Compound, Space group, Method, Result
Cr1 Hf1 Sb4, "Cm, no. 8", r2SCAN, "sizes of spin moments (with spin-orbit coupling, Cr) 3.37 μB"
K6 Np1 O6, "R-3, no. 148", r²SCAN+U, "sizes of spin moments (with spin-orbit coupling, Np) 1.02 μB; net spin moment (with spin-orbit coupling) 0.95 μB per formula unit"
Cu2 Li1 Np1 P2, "P-3m1, no. 164", r2SCAN, "sizes of spin moments (with spin-orbit coupling, Np) 3.46 μB; net spin moment (with spin-orbit coupling) 3.84 μB per formula unit"
C10H8Cl4N2Re, "Pc, no. 7", r²SCAN+rVV10, "sizes of spin moments (with spin-orbit coupling, Re) 1.44 μB"
Ba2 La1 O6 W1, "P2_1/c, no. 14", r²SCAN+U, "sizes of spin moments (with spin-orbit coupling, W) 0.41 μB; net spin moment (with spin-orbit coupling) 0.96 μB per formula unit"
Al8 Cu4 Np1, "I4/mmm, no. 139", r2SCAN, "sizes of spin moments (with spin-orbit coupling, Np) 3.51 μB"
Cu3 Nb1 O8 Ta1, "P1, no. 1", r2SCAN, "sizes of spin moments (with spin-orbit coupling, Cu) 0.67 μB"
Np1 Pa1 Pu2 S4, "P2/m, no. 10", r2SCAN, "sizes of spin moments (with spin-orbit coupling, Pa) 0.37 μB; sizes of spin moments (with spin-orbit coupling, Np) 3.49 μB; sizes of spin moments (with spin-orbit coupling, Pu) 4.66 μB; net spin moment (with spin-orbit coupling) 3.59 μB per formula unit"
Ba2 O6 Pu1 Tl1, "C2/m, no. 12", r2SCAN, "sizes of spin moments (with spin-orbit coupling, Pu) 1.11 μB"
Cs2 Np3 O12 Pd1, "R-3m, no. 166", r²SCAN+U, "sizes of spin moments (with spin-orbit coupling, Np) 0.95 μB; net spin moment (with spin-orbit coupling) 0.95 μB per formula unit"
Al20 Fe1 U2, "I-42m, no. 121", r2SCAN, "sizes of spin moments (with spin-orbit coupling, U) 1.86 μB"
FeIr, C2/m, r2SCAN, "sizes of spin moments (with spin-orbit coupling, Fe) 3.11 μB"
Br4 Cs1 Pa1, "C2/m, no. 12", r²SCAN+rVV10, "sizes of spin moments (with spin-orbit coupling, Pa) 1.46 μB; net spin moment (with spin-orbit coupling) 1.84 μB per formula unit"
Co2 Ir2 Ta1 Zn2 Zr1, "P-4m2, no. 115", r2SCAN, "sizes of spin moments (with spin-orbit coupling, Co) 1.38 μB"
Mn3 Pd2 Pt3, "Cmmm, no. 65", r2SCAN, "sizes of spin moments (with spin-orbit coupling, Mn) 4.08 μB; net spin moment (with spin-orbit coupling) 4.20 μB per formula unit"
Ba1 Na1 O4 U1, "I4mm, no. 107", r²SCAN+U, "sizes of spin moments (with spin-orbit coupling, U) 0.80 μB"
O8 P2 Yb1 Zn2, "P-1, no. 2", r2SCAN, "sizes of spin moments (with spin-orbit coupling, Yb) 0.11 μB; net spin moment (with spin-orbit coupling) 0.11 μB per formula unit"
Hf1 K2 Np1 O6, "Fm-3m, no. 225", r²SCAN+U, "sizes of spin moments (with spin-orbit coupling, Np) 0.97 μB"
At6 Cs2 Pa1, "Fm-3m, no. 225", r²SCAN+rVV10, "sizes of spin moments (with spin-orbit coupling, Pa) 1.00 μB"
Br2 Cl6 Na3 Re1, "C2/m, no. 12", r²SCAN+rVV10, "sizes of spin moments (with spin-orbit coupling, Re) 1.24 μB; net spin moment (with spin-orbit coupling) 1.95 μB per formula unit"
Ba2 Cr1 In1 Te5, "Cmc2_1, no. 36", r²SCAN+rVV10, "sizes of spin moments (with spin-orbit coupling, Cr) 3.33 μB"
Fr3 Ir1 Li1 O4, "C2/c, no. 15", r2SCAN, "sizes of spin moments (with spin-orbit coupling, Ir) 1.13 μB; sizes of spin moments (with spin-orbit coupling, O) 0.26 μB"
As1 Au1 F7, "P2_1/c, no. 14", r²SCAN+rVV10, "sizes of spin moments (with spin-orbit coupling, Au) 0.46 μB"
Fe1 In2 O8 Pu1, "Cmmm, no. 65", r²SCAN+U, "sizes of spin moments (with spin-orbit coupling, Fe) 3.89 μB; sizes of spin moments (with spin-orbit coupling, Pu) 1.27 μB"
Mn3Cr4CmO12, "Im-3, no. 204", r²SCAN+U, "sizes of spin moments (with spin-orbit coupling, Mn) 3.44 μB; sizes of spin moments (with spin-orbit coupling, Cr) 2.41 μB; sizes of spin moments (with spin-orbit coupling, Cm) 6.44 μB; net spin moment (with spin-orbit coupling) 17.16 μB per formula unit"
Ba1 Ca2 Cl8 Pu1, "P2/m, no. 10", r²SCAN+rVV10, "sizes of spin moments (with spin-orbit coupling, Pu) 5.26 μB; net spin moment (with spin-orbit coupling) 5.87 μB per formula unit"
Cs1 O6 Os1 Pa1, "Imma, no. 74", r2SCAN, "sizes of spin moments (with spin-orbit coupling, Os) 0.49 μB"
Ni1 S4 Ta1 V1, "Imma, no. 74", r2SCAN, "sizes of spin moments (with spin-orbit coupling, Ni) 0.61 μB; sizes of spin moments (with spin-orbit coupling, V) 1.90 μB; net spin moment (with spin-orbit coupling) 1.70 μB per formula unit"
Br8 Ce1 K1 Pb2, "P2/m, no. 10", r²SCAN+U, "sizes of spin moments (with spin-orbit coupling, Ce) 1.00 μB; net spin moment (with spin-orbit coupling) 0.99 μB per formula unit"
Ca1 Na2 S4 U1, "I-4m2, no. 119", r2SCAN, "sizes of spin moments (with spin-orbit coupling, U) 1.82 μB"
Ra2NiCoS4, P4mm, r2SCAN, "sizes of spin moments (with spin-orbit coupling, Ni) 1.26 μB; sizes of spin moments (with spin-orbit coupling, Co) 2.25 μB; net spin moment (with spin-orbit coupling) 0.05 μB per formula unit"
K2AuO2, I4/mmm, r2SCAN, "sizes of spin moments (with spin-orbit coupling, Au) 0.24 μB; sizes of spin moments (with spin-orbit coupling, O) 0.32 μB"